Formula; Space group; System; Theory; Remark; Result; experimental value
AgNiSn₂(101̄0); P3̄m1, #164; 3.6 Å film; PET-OMAD-S (machine-learned potential); -; surface energy γ 0.90 J m⁻²; -
InAlPAs; Pm, #6; Pb-on-In substitution (site 2 of 3), 1 in 6; LAK; -; "theoretical width of the largest electronic gap close to E_F 0.551 eV; theoretical occupied-unoccupied gap 0.000 eV"; -
α-quartz SiO₂(101̄0); P3₂21, #154; 7.1 Å film; LAK; doubtful: the cell's symmetry or starting geometry may have kept it from a lower structure; electron affinity (EA) 5.06 eV; SiO2 (amorphous): electron affinity 0.9 eV (298 K)
CoWP; Pnma; -; DFT (PBE); -; N(E) within ~0.4 eV of E_F 0.636 states/eV per atom; -
WMoSeTe₃; P2₁/m, #11; freestanding sheet, 1 layer; rev-vdW-DF2; -; E_form -0.18 eV/atom; -
Ta₂NbSi₆(001); C222, #21; 13.1 Å film; DFT (r2SCAN); -; work function Φ 4.15 eV; -
TiO2; Pnma; (001) surface, 9.1 Å film; DFT-LDA; doubtful: it includes the strain energy of another functional's geometry; surface energy γ 1.06 J m⁻²; TiO2 (rutile, P42/mnm): mean surface energy 2.2 J/m² (anhydrous surface)
HfWNi₄; -; slab cut parallel to the (100) plane, about 8 Å thick ({001} on the underlying tetragonal axes), with Fe for the outermost Ni; DFT (PBEsol); -; "N(E) within ~0.2 eV of E_F 0.966 states/eV per atom; spin polarization around the Fermi energy -16.71 %; largest atomic spin magnetic moment 2.004 μ_B"; -
CuPt-ordered Ga₀.₅Al₀.₅As(112̄0); -; 10.2 Å film; DFT (PBE); -; theoretical bandgap energy 0.84 eV; -
Ge₃C(112̄0); P3m1, #156; 7.2 Å film; revPBE+D3(BJ); doubtful: the gap is so narrow that the bands may be crossed or inverted; theoretical lowest direct band-gap energy E_dir 0.227 eV; -
MnS; I4̄m2, #119; Ga-on-Mn substitution, 1 in 16; DFT (r2SCAN); -; "a-axis lattice constant 3.930 Å; lattice parameter c 5.506 Å; average distance from the impurity site to the 4 nearest atoms 2.383 Å; per-atom volume change ΔV/V_0 -0.156 %"; -
MgCd₂ZnTe₄; I4̄, #82; neutral Cd antisite on the Zn site, 32-atom cell; DFT (PBE); -; "mean radial displacement of the defect's first coordination shell (positive outward) 0.146 Å; displacement d_max of the most displaced host atom 0.148 Å"; -
HfSnGe2Si4O16; C2; -; DFT (PBE); -; V/N 16.9 Å³ per atom; -
WMoSe₂Te₂; P3m1, #156; As-on-Te substitution (next to 3 Mo), 1 in 8; SCAN; -; "theoretical width of the largest electronic gap close to E_F 0.488 eV; theoretical occupied-unoccupied gap 0.000 eV"; -
Al₂NP; R3m, #160; -; PBE+D3(BJ); -; bulk modulus K 116 GPa; -
BiSbSeTe₂; R3m, #160; freestanding sheet, 2 layers; DFT-LDA; doubtful; valence band maximum below the vacuum level 4.68 eV; -
Na₃BiO₄; P2/c, #13; neutral vacant Bi site, 32-atom cell, from the pure elements; DFT (r2SCAN); doubtful; formation enthalpy 9.94 eV; -
Hf3CN2; P6322; -; PET-OMAD-S (machine-learned potential); -; bulk modulus K 228 GPa; -
AuInTe₂(112̄0); P3m1, #156; 9.1 Å film; DFT (PBEsol); -; surface energy γ 0.15 J m⁻²; -
rock-salt HfC; Fm-3m; -; DFT-LDA; -; "Fermi-level density of states 0.150 states/eV per atom; average Fermi velocity 5.867 10⁵ m/s"; -
InGa₃As₂Sb₂; Pm, #6; -; DFT-LDA; -; E_form -0.18 eV/atom; -
Bi₂O₂Te(101); I4/mmm, #139; 11.5 Å film; PBE+D4; -; electron affinity (EA) 3.49 eV; -
TaTiW₂; P2/m, #10; -; DFT-LDA; -; N(E) within ~0.4 eV of E_F 1.021 states/eV per atom; -
MgCdZnO3; Cmc21; -; DFT (PBE); -; "Hill shear modulus 32.63 GPa; E_VRH 88.90 GPa"; -
L12 Ag₃In; -; Cd-on-Ag substitution, 1 in 24; DFT (PBEsol); -; N(E) within ~0.4 eV of E_F 0.302 states/eV per atom; -
ZrVCoSi₂; I4̄m2, #119; -; DFT-LDA; -; "N(E) within ~0.4 eV of E_F 0.978 states/eV per atom; spin polarization around the Fermi energy 11.01 %; largest atomic spin magnetic moment 0.774 μ_B"; -
ordered In₀.₂₅Al₀.₇₅N(010); Cm, #8; 4.8 Å film; DFT-LDA; doubtful: it includes the strain energy of another functional's geometry; surface energy γ 2.18 J m⁻²; -
Zr₂N; P4₂/mnm, #136; O-on-N substitution, 25% O; DFT (r2SCAN); -; N(E) within ~0.4 eV of E_F 0.448 states/eV per atom; -
TiPtSe₂Te₂; Cm, #8; freestanding sheet, 3 layers; DFT-LDA; -; N(E) within ~0.2 eV of E_F 0.217 states/eV per atom; -
In₃P₂As(010); Imm2, #44; 6.3 Å film; DFT (r2SCAN); -; surface energy γ 0.75 J m⁻²; -
CrCl₃; -; freestanding sheet; SevenNet-l3i5 (machine-learned potential); -; E_form -1.19 eV/atom; -
ordered Sn₀.₅Si₀.₅O₂; Cmmm, #65; neutral vacant O site (3-fold site), 24-atom cell; DFT (PBE); -; "theoretical width of the largest electronic gap close to E_F 2.350 eV; theoretical occupied-unoccupied gap 2.350 eV"; -